GaI₄Li₂Na (I4/mmm) / HLE16 / mean electronic relative permittivity: 3.728 / long-wavelength refractive index (mean over directions): 1.931 / birefringence (extraordinary less ordinary index): -0.126
CaCl₂N₂ (C2/m), +2.4% biaxial strain in the (001) plane / optB86b-vdW / energy relative to the unstrained cell: 2.630 meV/atom / mean in-plane stress, positive in tension: 0.806 GPa
Cu₂GeSSeTe (P2₁) / r2SCAN / volume: 22.0 Å³ per atom
Ge₂MgO₆Zn (R3) / PBEsol / density: 5.570 g/cm³ / mean distance to the nearest neighbour: 1.903 Å / lattice constant a: 4.971 Å / lattice constant c: 13.83 Å / mean distance from Mg to its 6 nearest neighbours: 2.098 Å / mean distance from Zn to its 6 nearest neighbours: 2.153 Å